Compound, System, Functional, Remark, Result
amorphous InGaZnO4 (cooled at 270 K/ps), "O atom (bonded to 2 In and 2 Zn at 1.93 to 2.22 Å), defect-free, quenched sample 4", r2SCAN with semicore states, such values missed their lab check; a learned potential made the glass, quadrupole coupling C_Q of ¹⁷O 2.00 MHz
amorphous 4:1:1 indium-gallium-zinc oxide, "O atom (bonded to 4 In at 2.12 to 2.30 Å), defect-free, quenched sample 1", r2SCAN meta-GGA, such values missed their lab check; a learned potential made the glass, quadrupole coupling C_Q of ¹⁷O 1.44 MHz; field-gradient asymmetry η 0.60
amorphous In-Ga-Zn oxide (In:Ga:Zn = 2:2:1), "O atom (bonded to 3 In and 1 Ga; 2.49 Å from the defect) at interstitial H (charge -1; as a hydroxyl; nearest metals Ga at 2.4 Å, In at 2.6 Å, In at 2.7 Å, In at 3.2 Å and In at 3.2 Å)", HSE06 on r2SCAN geometries, "such values missed their lab check; a learned potential made the glass; metals trap two of the electrons, and in HSE06 such forms are almost never as stable as charge +1; includes a lasting rearrangement of the glass", quadrupole coupling C_Q of ¹⁷O 1.61 MHz
amorphous indium gallium oxide with an atomic In:Ga ratio of 1:1, "O atom (bonded to 1 In and 2 Ga at 1.82 to 2.16 Å) (the higher in coupling of 2 such), defect-free, quenched sample 1", HSE06 on r2SCAN geometries, such values missed their lab check; a learned potential made the glass, quadrupole coupling C_Q of ¹⁷O 5.76 MHz
amorphous Ga2O3, "O atom (bonded to 3 Ga at 1.85 to 1.95 Å), defect-free, quenched sample 3", LAK on r2SCAN geometries, such values missed their lab check; a learned potential made the glass, quadrupole coupling C_Q of ¹⁷O 5.70 MHz
amorphous 1:2:1 indium-gallium-zinc oxide, "O atom (bonded to 1 In, 1 Ga and 1 Zn; 2.87 Å from the defect) at an O vacancy (charge 0; the missing O was bonded to 3 Ga; nearest metals Ga at 1.6 Å, Ga at 1.6 Å, Ga at 2.4 Å, Ga at 3.2 Å and Zn at 3.4 Å)", LAK on r2SCAN geometries, such values missed their lab check; a learned potential made the glass, quadrupole coupling C_Q of ¹⁷O 4.42 MHz
amorphous indium zinc oxide with an atomic In:Zn ratio of 1:3, "O atom (neighbours In at 2.05 Å (which has 4 O), Zn at 2.12 Å (4 O), Zn at 2.14 Å (5 O), Zn at 2.19 Å (5 O); 2.74 Å from the defect) at an O vacancy (charge 0; the missing O was bonded to 1 In and 3 Zn; nearest metals In at 1.7 Å, Zn at 1.8 Å, Zn at 1.9 Å, Zn at 2.3 Å and Zn at 3.4 Å)", r2SCAN meta-GGA, "such values missed their lab check; a learned potential made the glass; the sign means little, as η is near 1", quadrupole coupling C_Q of ¹⁷O -3.13 MHz; field-gradient asymmetry η 0.96
amorphous 10:1:1 indium-gallium-zinc oxide, "O atom (bonded to 3 In and 1 Zn at 1.99 to 2.63 Å), defect-free, quenched sample 4", r2SCAN with semicore states, such values missed their lab check; a learned potential made the glass, quadrupole coupling C_Q of ¹⁷O 3.48 MHz
amorphous 3:1:2 indium-gallium-zinc oxide, "O atom (bonded to 1 In, 1 Ga and 1 Zn at 1.87 to 2.13 Å), defect-free, quenched sample 5", r2SCAN with semicore states, such values missed their lab check; a learned potential made the glass, quadrupole coupling C_Q of ¹⁷O 3.49 MHz
non-crystalline In2O3, "O atom (bonded to 4 In; 3.17 Å from the defect) at an O vacancy holding one H (charge +1; as H on metal; the missing O was bonded to 3 In; nearest metals In at 1.9 Å, In at 2.3 Å, In at 2.4 Å, In at 3.4 Å and In at 4.0 Å)", r2SCAN meta-GGA, such values missed their lab check; a learned potential made the glass, quadrupole coupling C_Q of ¹⁷O 1.30 MHz; field-gradient asymmetry η 0.89
amorphous 5:1:3 indium-gallium-zinc oxide, "O atom (bonded to 2 In and 2 Zn at 1.93 to 2.26 Å), defect-free, quenched sample 4", LAK on r2SCAN geometries, such values missed their lab check; a learned potential made the glass, quadrupole coupling C_Q of ¹⁷O -1.79 MHz
amorphous gallium zinc oxide with an atomic Ga:Zn ratio of 1:1, "O atom (bonded to 2 Ga and 2 Zn at 1.92 to 2.21 Å), defect-free, quenched sample 1", HSE06 on r2SCAN geometries, such values missed their lab check; a learned potential made the glass, quadrupole coupling C_Q of ¹⁷O -2.81 MHz
amorphous In-Ga-Zn oxide (In:Ga:Zn = 3:1:1), "O atom (bonded to 2 In and 2 Ga; 3.72 Å from the defect) at an O vacancy holding two H (charge +2; as one H on metal and a hydroxyl; the missing O was bonded to 3 In; nearest metals In at 1.8 Å, In at 2.5 Å, In at 2.7 Å, Zn at 3.3 Å and In at 3.5 Å)", r2SCAN meta-GGA, such values missed their lab check; a learned potential made the glass, quadrupole coupling C_Q of ¹⁷O -2.48 MHz; field-gradient asymmetry η 0.62
amorphous indium zinc oxide with an atomic In:Zn ratio of 2:1, "O atom (bonded to 1 In and 3 Zn; to 2 In and 3 Zn without the defect; 3.25 Å from the defect) at an O vacancy (charge +2; the missing O was bonded to 1 In and 3 Zn; nearest metals Zn at 2.0 Å, Zn at 2.0 Å, Zn at 2.3 Å, In at 2.7 Å and In at 3.3 Å)", LAK on r2SCAN geometries, such values missed their lab check; a learned potential made the glass, quadrupole coupling C_Q of ¹⁷O -0.88 MHz
amorphous gallium zinc oxide with an atomic Ga:Zn ratio of 5:1, "O atom (neighbours Ga at 1.87 Å (which has 4 O), Ga at 1.91 Å (4 O), Ga at 1.93 Å (4 O); 1.81 Å from the defect) at an O vacancy (charge +2; the missing O was bonded to 2 Ga and 2 Zn; nearest metals Ga at 2.2 Å, Ga at 2.4 Å, Zn at 2.5 Å, Zn at 2.7 Å and Ga at 3.0 Å)", HSE06 on r2SCAN geometries, such values missed their lab check; a learned potential made the glass; includes a lasting rearrangement of the glass, quadrupole coupling C_Q of ¹⁷O 4.27 MHz; field-gradient asymmetry η 0.74
amorphous In-Ga-Zn oxide (In:Ga:Zn = 1:3:2), "O atom (bonded to 1 Ga and 2 Zn; 3.56 Å from the defect) at an O vacancy holding one H (charge -1; as H on metal; the missing O was bonded to 1 In and 2 Ga; nearest metals Ga at 1.5 Å, Ga at 1.7 Å, In at 2.7 Å, Zn at 3.1 Å and In at 3.5 Å)", r2SCAN meta-GGA, "such values missed their lab check; a learned potential made the glass; metals trap two of the electrons, and in HSE06 such forms are almost never as stable as charge +1", quadrupole coupling C_Q of ¹⁷O 4.49 MHz; field-gradient asymmetry η 0.38
amorphous In-Ga-Zn oxide (In:Ga:Zn = 1:1:4), "O atom (bonded to 1 In, 1 Ga and 2 Zn; 3.74 Å from the defect) at interstitial H (charge -1; as a hydroxyl; nearest metals Ga at 2.5 Å, In at 2.5 Å, In at 2.6 Å, In at 2.7 Å and Zn at 2.8 Å)", LAK on r2SCAN geometries, "such values missed their lab check; a learned potential made the glass; it may ionize in a larger cell; metals trap two of the electrons, and in HSE06 such forms are almost never as stable as charge +1; includes a lasting rearrangement of the glass; the sign means little, as η is near 1", quadrupole coupling C_Q of ¹⁷O 2.66 MHz
amorphous 2:1:3 indium-gallium-zinc oxide, "O atom (bonded to 2 Ga and 2 Zn; 2.45 Å from the defect) at interstitial H (charge -1; as a hydroxyl; nearest metals Ga at 2.4 Å, Zn at 2.5 Å, Zn at 2.5 Å, In at 2.5 Å and Zn at 2.6 Å)", HSE06 on r2SCAN geometries, "such values missed their lab check; a learned potential made the glass; it may ionize in a larger cell; metals trap two of the electrons, and in HSE06 such forms are almost never as stable as charge +1; includes a lasting rearrangement of the glass", quadrupole coupling C_Q of ¹⁷O -2.62 MHz
amorphous 1:1:2 indium-gallium-zinc oxide, "O atom (bonded to 1 In and 3 Zn at 1.92 to 2.31 Å), defect-free, quenched sample 3", LAK on r2SCAN geometries, such values missed their lab check; a learned potential made the glass, quadrupole coupling C_Q of ¹⁷O -1.11 MHz
amorphous indium gallium oxide with an atomic In:Ga ratio of 1:5, "O atom (bonded to 1 In and 2 Ga at 1.86 to 2.10 Å), defect-free, quenched sample 1", HSE06 on r2SCAN geometries, such values missed their lab check; a learned potential made the glass, quadrupole coupling C_Q of ¹⁷O 6.88 MHz
amorphous 3:2:1 indium-gallium-zinc oxide, "O atom (bonded to 2 In, 1 Ga and 1 Zn; 2.73 Å from the defect) at an O vacancy holding one H (charge +1; as H on metal; the missing O was bonded to 2 In and 2 Ga; nearest metals In at 2.0 Å, Ga at 2.3 Å, In at 2.3 Å, Ga at 2.4 Å and In at 2.9 Å)", HSE06 on r2SCAN geometries, such values missed their lab check; a learned potential made the glass, quadrupole coupling C_Q of ¹⁷O -4.34 MHz